First-principles data

Crystal; Case; Functional; Remark; Result
a-Al2O3 (7.2 OH/nm²); "HfCl4 adsorbed on a full inhibitor layer of ethanol (bound by EtOH + OH* → C2H5O* + H2O; 5.4 per nm²), 1.11 nm² supercell"; transition-state theory on ωB97M-V//r²SCAN+rVV10; "not checked against measurements; one patch of a glass that a learned potential made; the slab has a lower form; with estimated vibrations"; "Arrhenius desorption activation energy of the intact molecule at 250 °C 1.10 eV; 150 °C rate constant for desorption as the intact molecule, as log10(k/s⁻¹) 3.9; 250 °C rate constant for desorption as the intact molecule, as log10(k/s⁻¹) 6.5; 350 °C rate constant for desorption as the intact molecule, as log10(k/s⁻¹) 8.2"
gas-phase reaction TiCl3(StBu) → TiCl3(SH) + Me2C=CH2; -; ωB97M-V; "not checked against measurements; a lower saddle may have been missed"; "single-step barrier height in enthalpy at 298 K 144.0 kJ/mol; GTS − G_reactants at 298 K and 1 bar, single step 140 kJ/mol; GTS − G_reactants at 500 K and 1 bar, single step 138 kJ/mol; GTS − G_reactants at 700 K and 1 bar, single step 136 kJ/mol; Δ‡S (one step, 298 K, 1 bar) 15 J/(mol K)"